Simulation summary

crystal  symmetry  case  method  calculated VBM–CBM gap [eV]
TaNbC2  I41/amd  (001) surface, 8.9 Å film  DFT-HSE06  0.00